[LAK on r2SCAN geometries] amorphous InGaZnO4 (cooled at 270 K/ps), In atom (bonded to 5 O; 3.56 Å from the defect) at an O vacancy (charge +2; the missing O was bonded to 1 In, 1 Ga and 2 Zn; nearest metals In at 2.2 Å, Ga at 2.4 Å, Zn at 2.4 Å, Zn at 2.5 Å and In at 3.6 Å) (remark: such values missed their lab check, which had only other elements; a learned potential made the glass): quadrupole coupling constant C_Q of ¹¹⁵In = 185 MHz